Computed values

Task: estimate the rSCAN result for ZnGeAs2 [#160] ([1-100], [0001] shear strain component = +1.8%) (remark: doubtful: the k-mesh, or the interpolation on it, may be too coarse).
Answer: density of states within about 0.2 eV of the Fermi level 0.127 states/eV per atom

Task: estimate the r2SCAN+rVV10 result for Pt3PdGe2Si2 [Pm] (+1.6% uniaxial strain along [100], other dimensions held).
Answer: density of states within about 0.2 eV of the Fermi level 0.241 states/eV per atom